Within rev-vdW-DF2, one Cd atom on free-standing monolayer 1H-TaS2 with O in place of one S of the upper face (at the transition state for passing through) is found to have a shortest Cd-Ta distance of 2.99 Å and a deformation energy of the sheet of 5.06 eV.